Calculations on Ge₃Sn (Fm3̄m, no. 225) (lattice parameters set to Ni₃Sn values) with LAK yield a calculated bandgap energy of 0.0 eV.
Calculations on Hf₂ZrTiO₈ (P4̄2m, no. 111) with SevenNet-l3i5 (machine-learned potential) yield a volume per atom of 11 A^3/atom.
With RPBE, we obtain for LiNbO3-type ZnTiO₃ (R3c, no. 161) a calculated bandgap energy of 2.9 eV. In the lab, ZnTiO3 (R-3) shows a band gap of 3.06 eV.
Calculations on h-MgO (P63/mmc) (at 4 GPa) with PBEsol yield a wavenumber of the lowest-lying optical phonon at the Brillouin zone centre (negative if imaginary) of 292.0 cm-1.
Calculations on Na2AgCuO4 (Amm2) (+1.5% biaxial strain in the (100) plane) with SevenNet-0 (machine-learned potential) yield an E_strained − E_unstrained of 1.626 meV atom⁻¹ and an average in-plane normal stress (+ tensile, − compressive) of 1.121 GPa.
With PBEsol, we obtain for HfTiO₄ (I4̄m2, no. 119) (-2.4% biaxial strain parallel to (001), zero out-of-plane strain) an E_strained − E_unstrained of 23.95 meV atom⁻¹ and an average in-plane normal stress (+ tensile, − compressive) of -13.12 GPa.
Calculations on Hf5ZrN6 (P-6m2) (-1% biaxial strain in the (0001) plane) with PBEsol yield an electronic density of states near the Fermi level (within about 0.4 eV) of 0.255 states/eV per atom, an E_strained − E_unstrained of 5.148 meV atom⁻¹ and an average in-plane normal stress (+ tensile, − compressive) of -6.698 GPa.
Calculations on CaAl₂ (I4/mmm, no. 139) (lattice parameters set to CaCd₂ values) with PBEsol (remark: doubtful) yield an electronic density of states near the Fermi level (within about 0.2 eV) of 0.453 states/eV per atom.